First-principles data

When glassy In17As31Te29Se23 is calculated with DFT (r2SCAN) (remark: a learned potential made the glass), the ε(0) is 19.2.